r2SCAN gives CrB-type calcium monosilicide a resistivity at 300 K of a square wire 8 nm wide in r2SCAN of 42.3 μΩ cm.
r2SCAN with independent particles and HSE06's gap, at 589 nm predicts that rhombohedral calcium nitride hydride (Ca2NH) [R-3m, rhombohedral] (gap: HSE06, wavelength: 589, thickness: 500) has a refractive index at 589 nm, if that lies below the direct gap of 2.29 and a birefringence at 589 nm, if that lies below the direct gap of 0.104.
r2SCAN predicts that monoclinic NbH3As2O9 [Cc, monoclinic] has a formation energy of -1.56 eV/atom.
PBEsol gives Sr2InN [Cmcm] (wavelength: 1064, thickness: 10) a yellowness b* of 1, a chroma C* of 6, a share of sunlight that a flat surface absorbs of 52 %, a transmittance of daylight through a film 10 nm thick of 32 %, a width of the hyperbolic range of photon energy of 0.95 eV and a contrast of the reflectance between polarisations at 1064 nm of 45 points.
r2SCAN gives ScNbO3F2 [Pc] a magnetic moment of 0.00 μB/atom.
r2SCAN, averaged at 300 K predicts that monoclinic Cd5Te4I2 [Cm, monoclinic] has a mean hole mass of 1.03 mₑ.
PBEsol predicts that tetragonal ordered Ge0.5Si0.5O2 [I-4, tetragonal] has a strongest Raman line above 50 cm⁻¹ of 382 cm⁻¹, a scattering efficiency of the strongest Raman line above 50 cm⁻¹ of 203.6 10⁻⁹ per cm and steradian, a scattering efficiency of all the Raman lines above 50 cm⁻¹, longitudinal ones aside of 267.9 10⁻⁹ per cm and steradian, a share of the strongest Raman line in the area of all above 50 cm⁻¹, longitudinal ones aside of 76 % and a highest vibration at Γ, without the longitudinal shift of 992 cm⁻¹.
r2SCANh predicts that monoclinic Sr2GeS4 [P2_1, monoclinic] has a calculated least direct gap of 3.69 eV and a density of 3.49 g/cm³. Measurements on Sr2GeS4 (monoclinic, P21/m) find a density of 3.56 g/cm³ (calculated from X-ray cell).
r2SCAN, of the electrons alone, at long wavelengths gives CaGeP2S6 [Pc] a birefringence of 0.213 and a refractive index of 2.490.
PBEsol, harmonic gives LuGaGe [Cmcm] (element: Ge) a root-mean-square displacement of Ge along one axis at 298 K by PBEsol of 0.084 Å.
r2SCAN+rVV10 gives hexagonal RbSnBi [P-6m2, hexagonal] a volume of 40.0 Å³/atom.
HSE06 predicts that CsSbO(OH)4 [I222] has a magnetic moment of 0.00 μB/atom.
vdW-DF3-opt2 predicts that rhombohedral AgBr3 [R-3m, rhombohedral] has a density of 4.76 g/cm³ and a states at Fermi level of 0.059 per eV per atom.
a learned potential, which relaxed it where DFT didn't gives tetragonal NaPdSb [P4/nmm, tetragonal] a volume, as a learned potential alone relaxes it of 22.97 Å³ per atom, a formation energy, as a learned potential alone relaxes it of -0.465 eV per atom and an energy above rivals, as a learned potential alone relaxes it of 91 meV per atom.
r2SCAN gives shandite-type Ni3In2S2 a density of 6.94 g/cm³, an energy above competing phases of -66 meV/atom, a cohesive energy of 4.01 eV/atom and a states at Fermi level of 0.42 per eV per atom.
r2SCAN gives trigonal LiBeSi2P [P3m1, trigonal] a magnetic moment of 0.00 μB/atom.
r2SCAN+rVV10 gives tetragonal Zr3Pd4As4 [I-42m, tetragonal] a volume of 20.1 Å³/atom.
r2SCAN predicts that trigonal BaMn2Bi2 [P-3m1, trigonal] has a magnetic moment of 0.00 μB/atom.
r2SCAN, for the best-conducting or the mean polarisation predicts that orthorhombic Zr2HIBr5 [Amm2, orthorhombic] (wavelength: 633, thickness: 10) has an energy of the lowest plasmon for the best-conducting or the mean polarisation of 1.39 eV and a photon energy at which transitions between bands give an ε2 of 1 for the best-conducting or the mean polarisation of 3.39 eV.
r2SCAN gives tetragonal ZrNb [P4/nmm, tetragonal] a formation energy of 0.06 eV/atom.
PBEsol gives ReB2-type osmium diboride a coherence length without defects of 71 nm, a product of λ and the phonons' mean square energy of 927 meV², a spread of the superconducting gap over the Fermi surface of 88 %, a London penetration depth without defects of 64 nm and a logarithmic mean energy of the phonons that couple of 22.4 meV.
r2SCAN+rVV10 predicts that cubic Y3GaBr3 [Pm-3m, cubic] has a magnetic moment of 0.00 μB/atom.
LDA predicts that LiSrSb [P-62m] has a calculated least direct gap of 0.80 eV.
PBEsol gives hexagonal SrNi2Si [P6_3/mmc, hexagonal] a phonon-limited resistivity at 300 K along the best direction of 8.43 μΩ cm, a ratio of the highest to the lowest resistivity by direction of 14.65, a phonon-limited resistivity at 77 K by Ziman's formula of 1.77 μΩ cm, a rise of the phonon-limited resistivity with temperature at 300 K of 0.37 % per K, a Drude lifetime of the electrons at 300 K of 13.3 fs and a plasma energy in PBEsol of 5.49 eV.